Calculated properties

Q: What does r2SCAN meta-GGA give for Mo substituting for Cu in spinel GeCu2O4 [I41/amd] (1 in 8) (remark: doubtful)?
A: The substitutional energy is -1.1 eV.

Task: estimate the r2SCAN meta-GGA result for the O(N) defect (site 4 of 5) in Ti6Cr2C3N5 [P1] (1 in 10).
Answer: substitutional energy -1.7 eV

Q: What does OFR2 give for the Pt(Ir) defect (12-fold site) in Y2HfIr3 [P4/mmm] (1 in 27) (remark: doubtful: it includes the strain energy of another functional's geometry)?
A: The substitutional energy is -0.6 eV.

Q: What does r2SCAN meta-GGA give for the Cd(Tl) defect in KTlI2 [R-3m] (1 in 7)?
A: The substitutional energy is 1.5 eV.

Q: What does PBEsol+D3(BJ) give for the Ge(Al) defect (site 2 of 4) in ordered AlTe0.5Se0.5 [P3m1] (1 in 16) (remark: doubtful: it includes the strain energy of another functional's geometry)?
A: The substitutional energy is 1.4 eV.

Task: estimate the DFT (PBEsol) result for the Ga(In) defect in Mg2AgInTe4 [I-42m] (1 in 4).
Answer: substitutional energy 0.1 eV

Task: estimate the MACE-MPA-0 (machine-learned potential) result for the Ti(Ta) defect (next to 12 Co, 1 Ta and 3 W) in Ta3WCo8 [P3m1] (1 in 9).
Answer: substitutional energy -0.2 eV

Task: estimate the HSE06 hybrid DFT result for the Pb(Mg) defect in Mg2Sc3Cu [P4/mmm] (1 in 8) (remark: doubtful).
Answer: substitutional energy -1.2 eV

Task: estimate the MACE-MPA-0 (machine-learned potential) result for the Cd(In) defect in Sc6In2O [Fm-3m] (1 in 8).
Answer: substitutional energy 0.5 eV

Q: What does r2SCAN meta-GGA give for the Cu(Cd) defect in Rb2MgCdF6 [Fm-3m] (1 in 4)?
A: The substitutional energy is 2.2 eV.

Q: What does SevenNet-0 (machine-learned potential) give for the H(O) defect (4-fold site) in Ba2UCuO6 [I4/m] (1 in 18)?
A: The substitutional energy is 3.1 eV.

Q: What does HSE06 hybrid DFT give for the Hf(Y) defect in YNi2Zn3 [P6/mmm] (1 in 6)?
A: The substitutional energy is 0.8 eV.

Task: estimate the rSCAN result for the Ca(Sc) defect in discandium carbide [P-3m1] (1 in 18) (remark: doubtful: it includes the strain energy of another functional's geometry).
Answer: substitutional energy 1.3 eV

Task: estimate the SCAN+rVV10 result for the Hf(Zr) defect in Mg2ZrIr3 [P2/m] (1 in 8) (remark: doubtful: it includes the strain energy of another functional's geometry).
Answer: substitutional energy -0.3 eV

Task: estimate the DFT (PBEsol) result for the Ga(Si) defect in TiSi2C3 [Imm2] (1 in 10) (remark: doubtful: the cell isn't fully relaxed).
Answer: substitutional energy 2.4 eV

Q: What does HSE06 hybrid DFT give for the W(Cr) defect in VCr4Al [F-43m] (1 in 16)?
A: The substitutional energy is -0.2 eV.